tetragonal BaCu<sub>2</sub>O<sub>2</sub> (I4<sub>1</sub>/amd), +1.5% biaxial strain in the (110) plane by HSE06 hybrid DFT -> calculated band gap 2.81 eV
In6GaAs2Sb5 (R3m) by r2SCAN meta-GGA -> calculated band gap 0.00 eV